According to LAK on r2SCAN geometries, an O atom (neighbours Zn at 2.01 Å (which has 4 O), In at 2.10 Å (5 O), In at 2.12 Å (3 O); 2.85 Å from the defect) at an O vacancy (charge +1; the missing O was bonded to 1 In and 2 Zn; nearest metals In at 1.4 Å, Zn at 2.5 Å, Zn at 2.8 Å, In at 3.0 Å and Zn at 3.2 Å) in amorphous 2:1:3 indium-gallium-zinc oxide (remark: a learned potential made the glass; this form is never the stable one in HSE06) has a s-orbital spin population in the atom's PAW sphere of 0.007 electrons and a spin-up minus spin-down p occupancy of the atom's PAW sphere of 0.069 electrons. At the transition-state theory on optB88-vdW//r2SCAN+rVV10 level, the reaction [C2H3O2]* + Ta(NMe2)5 → NMe2* + [C2H3O2]Ta(NMe2)4* (Ta(NMe2)5 = pentakis(dimethylamido)tantalum) at a full inhibitor layer of acetic acid (bound by AcOH → C2H3O2* + ½ H2; 6.7 per nm²), less one molecule per cell, on clean Cu(111) (1.48 nm² supercell, gas pressure 10 Pa) (remark: not checked against measurements; a product has no bond to the surface, and might desorb; a surface atom is drawn up, over an unknown barrier; from a constrained structure, not a true saddle; the constraint may raise the top; the product can fall back, so it assumes a further step that takes 1 s; with estimated vibrations) shows a log₁₀ of the net reaction rate per surface site (s⁻¹) at 150 °C, side reactions ignored of -7.5, a log₁₀ of the net reaction rate per surface site (s⁻¹) at 250 °C, side reactions ignored of -6.4 and a log₁₀ of the net reaction rate per surface site (s⁻¹) at 350 °C, side reactions ignored of -6.2. At the rev-vdW-DF2//r2SCAN+rVV10 level, the reaction O-H* + SiMe2(NMe2)2 → O-SiMe2(NMe2)* + HNMe2 (SiMe2(NMe2)2 = bis(dimethylamino)dimethylsilane) on non-crystalline HfO2 with 6.7 surface OH groups per square nanometer (lateral cell area: 1.19 nm²) (remark: not checked against measurements; one patch of a glass that a learned potential made) shows a reaction energy from the separated reactants to the adsorbed products of -1.19 eV. At the r2SCAN+rVV10//rev-vdW-DF2 level, solid Ti(C11H20N3)(iPr-guan)(NMe2)2 (C11H20N3 has SMILES CC(C)(C)n1ccn(C(C)(C)C)c1=[N-]) (crystalline molecular solid of P212121 symmetry, 4 formula units per primitive unit cell) (remark: the same calculation in rev-vdW-DF2 missed its lab check on differences between like compounds) shows a ΔE_sub (static, no vibrations) of 152.9 kJ/mol and a Δ_subH at 298 K (approximated by static Δ_subE − 2RT) of 148.0 kJ/mol. At the transition-state theory on ωB97M-V//r2SCAN+rVV10 level, (cyclopentadienyl)tris(dimethylamido)hafnium adsorbed on a full inhibitor layer of benzenethiol (bound by PhSH + NH2* → C6H5S* + NH3; 3.4 per nm²) on a-Si3N4 with 4.3 NH2/nm² and 4.3 NH/nm² (1.16 nm² supercell, gas pressure 10 Pa) (remark: not checked against measurements; one patch of a glass that a learned potential made; the slab has a lower form; with estimated vibrations) shows a log10 of the equilibrium fractional coverage by the intact molecule at 250 °C, ignoring reactions of -7.6. At the harmonic transition-state theory on RPBE//rev-vdW-DF2 level, the CH3CH2C(O)CHCHCHC* + O* → CH3CH2C(O)CHCCHC* + OH* step on the (0001) surface of Ru shows a log10 of the forward rate coefficient in s⁻¹ per surface site at 200 °C, for unit coverages of the reactants of -3.8, a log10 of the forward rate coefficient in s⁻¹ per surface site at 300 °C, for unit coverages of the reactants of -0.8, a log10 of the forward rate coefficient in s⁻¹ per surface site at 400 °C, for unit coverages of the reactants of 1.2 and a log10 of the reverse rate constant in s⁻¹ at 300 °C, per site at unit coverages of 3.0. At the B3LYP-D4/C-PCM with no outer waters level, the triply charged cation [In(NH3)5(H2O)]³⁺ in water (S = 0 state in an octahedral environment) shows a shortest bond length from In to ammonia of 2.264 Å, a longest bond length from In to ammonia of 2.271 Å and an In–OH2 bond length of 2.333 Å. According to transition-state theory on ωB97M-V//r2SCAN+rVV10, the reaction [C2H3O2]* + Mo(MeCp)(CO)2(NO) → [C2H3O2]Mo(MeCp)(CO)(NO)* + CO (Mo(MeCp)(CO)2(NO) = dicarbonyl(methylcyclopentadienyl)(nitrosyl)molybdenum) at a full inhibitor layer of acetic acid (bound by AcOH + OH* → C2H3O2* + H2O; 5.4 per nm²) on non-crystalline Al2O3 with 7.2 surface OH groups per square nanometer (1.11 nm² supercell, gas pressure 10 Pa) (remark: not checked against measurements; from a constrained structure, not a true saddle; one patch of a glass that a learned potential made; the reference layer relaxed to a lower form; the slab has a lower form; with estimated vibrations) has a log₁₀ of the net reaction rate per surface site (s⁻¹) at 150 °C, side reactions ignored of -11.7, a log₁₀ of the net reaction rate per surface site (s⁻¹) at 250 °C, side reactions ignored of -9.9 and a log₁₀ of the net reaction rate per surface site (s⁻¹) at 350 °C, side reactions ignored of -8.7. According to r2SCAN+rVV10, Hf(OiPr)4 adsorbed on W(110), with half a layer of O in threefold hollows (2×1) (molecular adsorbate, areal density 0.59 nm⁻²) has a shortest Hf-O bond length between adsorbate and surface of 2.17 Å, a shortest O-W bond length between adsorbate and surface of 2.11 Å, a largest Hf-O bond length change upon adsorption of 0.220 Å, a largest C-O bond length change upon adsorption of 0.056 Å and a largest C-H bond length change upon adsorption of 0.043 Å. According to LC-ωPBE-D3(BJ)/SMD//B3LYP-D4, the aqueous cleavage of the Ti-O bond of Ti(OH)3-OTi(OH)3 (a cluster model of TiO2) by F⁻ (3 further explicit waters, etchant at 1 mol/L, an alternative to the lowest path found, a path on which the metal first binds the new group) (remark: this method missed its lab check; the metal has fewer neighbors than in many solids, so may react far more easily than its film; the metal may hold too few waters; ωB97M-V's barriers on metals are below measured ones; forms with a further bridge, which can be much lower, were left out) has a Gibbs free energy barrier at 25 °C (largest rise from the reactants or any preceding minimum) of 42.4 kJ/mol. At the r2SCAN with half a core hole level, an O atom (neighbours Ga at 1.93 Å (which has 4 O), Zn at 1.98 Å (4 O), Zn at 1.99 Å (5 O), In at 2.17 Å (6 O); 2.52 Å from the defect) at an O vacancy (charge 0; the missing O was bonded to 1 In, 1 Ga and 2 Zn; nearest metals Zn at 1.5 Å, Ga at 1.7 Å, In at 1.9 Å, Zn at 2.6 Å and Zn at 3.6 Å) in amorphous In-Ga-Zn oxide (In:Ga:Zn = 2:1:2) (1 eV broadening, energy scale calibrated to ZnO's measured peak) (remark: not checked against measurements; a learned potential made the glass) shows an O K-edge XAS peak cross-section (1st of 3 peaks) of 1.08 Mb, an absolute height of the 2nd of 3 peaks in the oxygen K-edge absorption spectrum of 0.91 Mb and an O K-edge XAS peak height (absolute cross section, 3rd of 3 peaks) of 0.71 Mb. At the RPBE level, the migration of a substitutional Si impurity atom into a neighboring V_Rh in Rh (elemental rhodium) [Fm-3m] (d = 2.69 Å, Δ(x, y, z) = (0, 0.5, 0.5) in fractional coordinates) (remark: not checked against measurements) shows a migration energy Em of 0.43 eV. According to DD-r2SCAN, the H interstitial paired with substitutional N on the C site in 3C-carborundum [F-43m] (minimum-energy configuration at every charge state) (remark: not checked against measurements) has a defect relaxation volume for q = 0 of -0.5 Å3, a lowest (most negative or least positive) strain derivative of the formation energy among defect orientations, (001) biaxial tension, q = 0 of 7 meV/%, a biaxial strain coefficient of the defect formation energy ((001) plane, tensile positive), highest value over all orientations, charge state 0 of 17 meV/%, a dE_f/dε for uniaxial stress ∥ [110] (ε > 0 in tension, q = 0, min. over orientations) of -5 meV/% and a maximum ∂E_form/∂ε over orientations, uniaxial tension along [110] with lateral relaxation, charge state 0 of 24 meV/%. According to r2SCAN+rVV10, MoF6 adsorbed on a bare amorphous InGaZnO4 slab (molecular adsorbate, areal density 0.86 nm⁻²) (remark: partly dissociated, with a bond stretched by over 18%; one small patch, and a learned potential made the glass; a bond of the surface opens) has an adsorbate net charge from Bader analysis of -0.58 e and an adsorption-induced change in vacuum level, ΔE_vac of 0.39 eV. At the DFT-r2SCAN level, substitutional C on the Hf site in ordered Hf0.5Zr0.5O2 [P-1] (ordered alloy) shows an unpaired electron count at charge 0 of 0.0, an unpaired electron count at charge -1 of 1, an unpaired electron count at charge -2 of 0.0 and a local magnetic moment on the C atom in charge state -1, within its PAW sphere of 0.43 μ_B. According to HSE06 ΔSCF, a Ga atom (bonded to 4 O at 1.85 to 1.87 Å; 5.2 Å into the amorphous InGaZnO4 from the interface) in a stack of non-crystalline SiO2 layer over a non-crystalline InGaZnO4 underlayer (remark: atoms' shifts narrowly missed their lab check; one small model of the interface) has a ΔBE(Ga 2p) vs. the amorphous InGaZnO4 interior mean of 0.16 eV. According to RPBE//rev-vdW-DF2, the elementary step MoCl2* → MoCl* + Cl* on I-covered Mo(110) with 6.2 preadsorbed I atoms per nm² (simulation cell of 1.12 nm² in the surface plane) has a reaction barrier measured from the adsorbed reactant of 0.42 eV, a reverse reaction barrier with respect to separately adsorbed products of 0.79 eV and a transition-state destabilization relative to the clean surface, both energies referenced to the gas (positive = less stable) of 1.91 eV. According to PW6B95-D3(BJ)//ωB97X-D3(BJ), an intermediate of the gas-phase ligand exchange ScCp3 + Al(CH3)3 → Sc(CH3)Cp2 + Al(CH3)2Cp (singlet, with both the old and the new bonds) (remark: not checked against measurements) has an enthalpy relative to the separated reactants at 298 K of -41.6 kJ/mol. According to r2SCAN ΔSCF on r2SCAN+rVV10 geometries, a surface Ni atom (bonded to 5 Si, and to Cl of the adsorbate; level with the adsorbate-free surface's top heavy atom) beside reacted MoCl5 (split into Cl4Mo (on Ni and Si) and Cl (on Si)) on bare NiSi (010) substrate (Pnma axes, b < a, c) (surface coverage 0.89 nm⁻²) (remark: its lab check passed, but had no case like this; the thin slab distorts; the surface is metastable, as it has a lower form; its calibration, in a metal, may not carry over; other products may be lower) has a Ni 2p3/2 binding energy (referenced to the Fermi level, calibrated to one measured line) of 852.52 eV. At the DFT-HSE06 level, the Ru adatom defect in free-standing monolayer MoS2 (2H phase) shows a most positive stable charge state of 1 e and a lowest stable charge state of -1 e. At the ωB97X-D3(BJ) level, gaseous Ta(SH)4⁺ (singlet, cation of: tetrakis(sulfanyl)tantalum) shows a center-to-ligand d_min(Ta–S) of 2.283 Å, a longest Ta–S distance from the central atom to a ligand of 2.307 Å, a smallest S–Ta–S bond angle of 106 ° and a maximum bond angle θ(S-Ta-S) of 115 °. According to harmonic transition-state theory on r2SCAN+rVV10//rev-vdW-DF2, the reaction cyclo[CH2CH2CH2CHCH]* → cyclo[CH2CH2CHCHCH]* + H* on Si-terminated tetragonal MoSi2(112) (remark: the same calculation in rev-vdW-DF2 missed its lab check on barriers) has a log10 of the rate constant of the forward reaction in s⁻¹ at 200 °C of 4.8, a log10 of the rate constant of the forward reaction in s⁻¹ at 300 °C of 6.3, a log10 of the rate constant of the forward reaction in s⁻¹ at 400 °C of 7.5 and a log₁₀ of the surface reaction probability per collision from the gas phase at 300 °C of 0.0. According to r2SCAN+rVV10, the reaction Si-O + H2O → Si-OH + H-O of one molecule with one Si-O bond in SiO2 glass of ordinary density modelled by the bond-switching method (post-reaction structure for a 1.6 Å scissile bond chosen as representative, where the attacked silicon had 4 O ligands and the leaving oxygen bound 2 Si at 156° to the bond) (remark: the glass is a bond-switching model) has a separation between the Si under attack and the departing O of 2.84 Å, a Si(attacked)–O(molecule) distance of 1.65 Å, a separation between the incoming molecule's O and the transferred H of 3.37 Å and an O···H distance (leaving atom to transferred atom) of 0.96 Å. According to r2SCAN+rVV10, one triplet O2 molecule in carbon-doped oxide (SiCOH) with two CH3 for every three Si (amorphous Si27C18O45H54 model) (lowest-energy site in one cell, centered 2.36 Å from the nearest atom of the pristine glass, shortest contact O–H 2.52 Å) (remark: not checked against measurements; the glass is a bond-switching model; the search can miss sites where the gas takes an electron or reacts) has a ΔE_sol (free gas → dissolved state, negative if exothermic) of -0.22 eV and a ZPE correction to E_sol of 0.03 eV. According to DFT-PBEsol, a cluster of 4 In atoms on the clean Ti termination of TiN(111) (unreacted on the surface) (remark: the same calculation in r2SCAN+rVV10 missed its lab check; includes a change of the slab's own moment; a larger cell may hold a lower, longer shape; the slab's magnetism may be an artefact) has an energy of the heaped or upright form less the flat-lying form of 1.01 eV. According to r2SCAN ΔSCF on HSE06 geometries, a Ga atom (bonded to 3 O at 1.83 to 1.98 Å and 1 N at 1.89 Å; bonded to the added N; 3.9 Å into the amorphous InGaZnO4 from the interface) at an O vacancy with added N (charge -1; 2.5 Å into the amorphous InGaZnO4 from the interface) in a stack of non-crystalline Al2O3 layer over a non-crystalline InGaZnO4 underlayer (remark: atoms' shifts narrowly missed their lab check; one small model of the interface; includes a wider rearrangement of the stack) has a ΔEB(Ga 2p) relative to the same atom in the defect-free system of -0.63 eV. At the ωB97M-V without VV10//ωB97X-D3(BJ) level, gaseous OsO3F (name: fluorotrioxoosmium) (remark: not checked against measurements) shows a mean static electronic polarisability of 7.01 Å3. At the r2SCAN-D4//ωB97X-D3(BJ) level, the dissociation of gaseous Mo(CO)3(PH3) into Mo(CO)3 and PH3 (remark: not checked against measurements) shows a BDE(0 K) of 1.28 eV. At the r2SCAN+rVV10//rev-vdW-DF2 level, AlH2(N(CH3)3) adsorption on Al/Ni-terminated NiAl(110) (remark: the same calculation in rev-vdW-DF2 missed its lab check) shows a ΔEf [Al(s), CH4(g), NH3(g), H2(g) reference] of 0.87 eV. According to HSE06 on r2SCAN geometries, an O atom (neighbours Zn at 1.88 Å (which has 3 O), Zn at 1.93 Å (5 O), Zn at 1.94 Å (4 O); 3.32 Å from the defect) at an O vacancy (charge 0; the missing O was bonded to 2 In and 2 Zn; nearest metals Zn at 1.7 Å, In at 2.0 Å, In at 2.1 Å, Zn at 2.4 Å and In at 3.2 Å) in amorphous 1:1:2 indium-gallium-zinc oxide (remark: such values missed their lab check; a learned potential made the glass) has a ¹⁷O quadrupolar coupling constant C_Q of 3.97 MHz and a quadrupole asymmetry parameter η of 0.39. According to ωB97M-V//ωB97X-D3(BJ), the gas-phase dissociative electron attachment e⁻ + SeEtF → SeF⁻ + C2H5 (remark: not checked against measurements) has a thermochemical reaction threshold ΔE(0 K) of 0.46 eV. According to B3LYP-D4/C-PCM, the second transition state in the aqueous cleavage of the Si-Si bond of SiH2(OH)-SiH2CH3 (a cluster model of carbon-doped silicon) by HF (3 further explicit waters, etchant at 1 mol/L, associative path; at this point: Si-Si breaks and H transfer) has a silicon–silicon separation along the bond to the leaving group of 3.012 Å and a magnitude of the imaginary vibrational frequency of 118 cm⁻¹.